r2SCAN+rVV10 predicts that Tl₂GeTe₃ [P2₁/c] has a net magnetization of 0.00 μ_B/atom. vdW-DF-cx predicts that PbPtSe₃ [Pnma] has a net magnetization of 0.00 μ_B/atom. r2SCAN gives Rh₄Pd₄Ge [I4/mmm] (remark: the magnetic order is undecided) a net magnetization of 0.20 μ_B/atom. r2SCAN gives Ba₂BiAlTe₃Se₂ [P2₁/c] a net magnetization of 0.00 μ_B/atom. r2SCAN predicts that La3YSn4O14 [R-3m] has a net magnetization of 0.00 μ_B/atom. r2SCAN gives TiRuAl₂Si₂ [F222] a net magnetization of 0.00 μ_B/atom. r2SCAN predicts that W₂Mn₃Os [P6₃/mmc] has a net magnetization of 0.00 μ_B/atom. r2SCAN+rVV10 predicts that Si₃B₄O₁₂ [Fdd2] has a net magnetization of 0.00 μ_B/atom. r2SCAN predicts that ZrNbN₂ [R-3m] has a net magnetization of 0.00 μ_B/atom. HSE06 predicts that delafossite AgInO2 [R-3m] has a net magnetization of 0.00 μ_B/atom. r2SCAN predicts that TaNb4C5 [I4/m] has a net magnetization of 0.00 μ_B/atom. r2SCAN gives ZrHg₃ [Pm-3m] a net magnetization of 0.00 μ_B/atom.